At the DFT-PBEsol level, neutral Si$_{Ge}$ (site 3 of 4) in GeSi$_{2}$ (Cm, monoclinic) (36-atom cell, Ge-rich) (remark: doubtful: it includes the strain energy of another functional's geometry) shows an E$_{f}$ of -0.1 eV.
According to DFT-PBE, neutral Ga$_{In}$ in KIn$_{2}$Ga$_{2}$ (I4/mmm, tetragonal) (25-atom cell, from the pure elements) (remark: doubtful: it includes the strain energy of another functional's geometry) has an E$_{f}$ of -0.1 eV.
According to DFT-PBEsol, neutral V$_{O}$ in rock-salt magnesium oxide (54-atom cell, Mg-rich) has an E$_{f}$ of 1.3 eV.
At the DFT-PBE level, a neutral Hg vacancy in MgHg2N2 (P-3m1) (35-atom cell, from the pure elements) shows an E$_{f}$ of 0.6 eV.